Computed values

Formula, Case, Theory, Remark, Result
amorphous InGaZnO4 with one O atom replaced by N, "nearest neighbors of the original O atom: Ga (1.86 Å), In (2.17 Å), Zn (2.18 Å), Zn (2.19 Å)", DFT (r2SCAN), "a learned potential made the glass; not checked against measurements, and a related check on crystals missed; one site in one model", trap level E_t − E_v (+1/−1) 1.09 eV
"antipolar orthorhombic (Pbca) HfO2 doped with 6.25 cat.% Al, charge-compensated by oxygen vacancies on 1.56% of the O sites", "Hf30Al2O63 SQS supercell, one configuration, matched to the polar phase's (111) plane at +1% biaxial strain, own lowest-energy orientation", HSE06 on r²SCAN+rVV10 geometries, not checked against measurements, "highest occupied electronic level measured from that of the polar Pca2_1 film, with energies lined up at the anions 0.06 eV; E_CBM − E_CBM(polar Pca21 film), aligned at the anions 0.20 eV"
a-HfO2 slab with 6.7 surface OH per nm², "reaction O-H* + Hf(NMe2)4 → O-Hf(NMe2)3* + HNMe2 (Hf(NMe2)4 = tetrakis(dimethylamido)hafnium) at a full inhibitor layer of methanethiol (bound by MeSH + OH* → CH3S* + H2O; 3.3 per nm²), A = 1.19 nm², P = 10 Pa", transition-state theory on rev-vdW-DF2//r²SCAN+rVV10, "not checked against measurements; from a constrained structure, not a true saddle; one patch of a glass that a learned potential made; with estimated vibrations", common logarithm of the rate coefficient for the reverse process (per second) at 250 °C 12.9; log10 of the fraction of impinging molecules that react at 250 °C -0.7
SiF(CH3)3* fragmentation step giving SiF(CH3)2* + CH3* on an Mo(110) slab, -, optB88-vdW//rev-vdW-DF2, "the same calculation in rev-vdW-DF2 missed its lab check; a lower path, on which other bonds change too, may exist", "activation energy (E_a) relative to the adsorbed reactant state 1.65 eV; transition-state level on the energy profile, with the gas-phase reactant as zero 1.01 eV"
amorphous SiO2 surface with OH at an areal density of 4.1 nm⁻², "C atom (in C7H11HfN; bonded to H, 2 C and Hf; one of 5 alike) of the adsorbed product of the step O-H* + O-Hf(C5H5)(NMe2)2* → (O)2Hf(C5H5)(NMe2)* + HNMe2 (earlier: HfCp(NMe2)3 binds at O-H and loses NMe2 as HNMe2), adsorbate coverage of 0.69 per nm²", PBEsol ΔSCF on r²SCAN+rVV10 geometries, "not checked against measurements; one small patch, and a learned potential made the glass; the surface is metastable, as it has a lower form; the product may have lower forms", "C 1s CLS (zero at C attached to H, 2 C and Hf in gas-phase Hf(C5H5)(NMe2)3) 0.78 eV"
RuOF(a) → RuF(a) + O(a) on the Ru(0001) surface with a preadsorbed oxygen density of 3.9 atoms/nm², 1.02 nm² of surface per periodic cell, harmonic transition-state theory on RPBE//rev-vdW-DF2, -, "log10(k_f/s⁻¹) at 200 °C 9.7; log10(k_f/s⁻¹) at 300 °C 10.3; log10(k_f/s⁻¹) at 400 °C 10.7; log₁₀(k_−1/s⁻¹), reverse step, per site with θ = 1 for each reacting adsorbate, T = 300 °C 8.3"